compound, space group, system, functional, remark, result, lab value
zinc-blende GaN(110) surface, #216, 7.9 Å film, HSE06@PBE, -, electron affinity 3.87 eV, "GaN (wurtzite, P63mc): electron affinity = 4.2 eV"
orthorhombic Ca2Zr2SO5, #31, -, DFT-PBE, -, electron effective mass 0.90 electron masses, -
tetragonal WSiO4(110) surface, #109, 4.3 Å film, DFT-PBEsol, -, electron affinity 5.09 eV, -
hexagonal VSSe, #186, -, MACE-MPA-0 (machine-learned potential), doubtful: it includes the strain energy of another functional's geometry, formation energy -0.76 eV per atom, -